Simulation summary

crystal & space group & case & functional & remark & result \\
\hline
MgGeN2 & P3m1 & +1.6% uniaxial strain along [0001] & WC & doubtful: it includes the strain energy of another functional's geometry & energy relative to the unstrained cell 4.777 meV/atom \\
AlHfCaSrO$_{6}$ & F-43m, cubic & -4.5% equibiaxial strain in (001), other strain components zero & MACE-MPA-0 (machine-learned potential) & - & energy relative to the unstrained cell 66.06 meV/atom; mean in-plane stress, positive in tension -21.55 GPa \\
PdCoSi$_{2}$ & P2$_{1}$, monoclinic & (001) biaxial strain, ε = -1.5% & PET-OMat-S (machine-learned potential) & - & energy relative to the unstrained cell 3.099 meV/atom; mean in-plane stress, positive in tension -2.604 GPa \\
rutile titanium dioxide & - & (001) biaxial strain, ε = -0.75% & GFN1-xTB (tight binding) & - & energy relative to the unstrained cell 0.827 meV/atom; mean in-plane stress, positive in tension -1.909 GPa \\